DFT results

## ordered Zr₀.₂₅Ti₀.₇₅N(112̄0) in No. 166, 7.7 Å film
PBE results
surface energy: 2.6 J/m2